Simulation summary

We ran r2SCAN+rVV10 on C$_{18}$H$_{16}$CoN$_{14}$O$_{2}$ in P$\bar{1}$ and found that its electrons per atom (filled shells, Co 3d) is 7.2, its band centre from the valence band top (filled shells, Co 3d) is -1.83 eV, its electrons per atom (filled shells, C 2p) is 2.4, its band centre from the valence band top (filled shells, C 2p) is -5.78 eV, its electrons per atom (filled shells, O 2p) is 5.0 and its band centre from the valence band top (filled shells, O 2p) is -5.49 eV.